Calculated properties

r2SCAN meta-GGA gives Mn2NiSb (Pmn21) a G of 20 GPa and a modulus of elasticity of 54 GPa.

GGA-PBEsol gives Ti2Co3RhIn2 (Pn-3m) a G of 70 GPa and a modulus of elasticity of 185 GPa.

r2SCAN+rVV10 predicts that CsBiTe2 (R-3m) has a G of 16 GPa and a modulus of elasticity of 40 GPa.

r2SCAN+rVV10 gives FeGa3O6 (P-6m2) a G of 73 GPa and a modulus of elasticity of 197 GPa.

GGA-PBEsol predicts that Fe2Ni (I4/mmm) has a G of 72 GPa and a modulus of elasticity of 193 GPa.

r2SCAN meta-GGA predicts that Mg2InRuO6 (R3) has a G of 82 GPa and a modulus of elasticity of 213 GPa.

r2SCAN meta-GGA gives Zn3Fe2GeS8 (P-421c) a G of 26 GPa and a modulus of elasticity of 66 GPa.

When TaC (B1, Fm-3m) is measured, the shear modulus is 220 GPa (300 K). When TaC (Fm-3m) is measured, the Young's modulus is 538 GPa (polycrystal, 298 K, C/Ta 0.994, adjusted to zero porosity). r2SCAN meta-GGA predicts that TaC (P6_3/mmc) (spin-restricted) has a G of 192 GPa and a modulus of elasticity of 485 GPa.

r2SCAN meta-GGA predicts that LiMg6GaO8 (P4/mmm) has a G of 124 GPa and a modulus of elasticity of 297 GPa.

r2SCAN+rVV10 predicts that KAlSiSe4 (I222) has a G of 13 GPa and a modulus of elasticity of 33 GPa.

r2SCAN meta-GGA predicts that BePN2 (C2/m) has a G of 120 GPa and a modulus of elasticity of 297 GPa.

r2SCAN+rVV10 gives MgHg7Te8 (R3m) a G of 13 GPa and a modulus of elasticity of 36 GPa.

r2SCAN+rVV10 gives Bi2Pd2O2Te (I4mm) a G of 36 GPa and a modulus of elasticity of 95 GPa.

r2SCAN meta-GGA predicts that FePdPt (C2/m) has a G of 72 GPa and a modulus of elasticity of 194 GPa.

r2SCAN+rVV10 predicts that MoSeS (P-3m1) has a G of 29 GPa and a modulus of elasticity of 74 GPa.

GGA-PBEsol gives Cr3Th4N8 (I4/mmm) a G of 125 GPa and a modulus of elasticity of 315 GPa.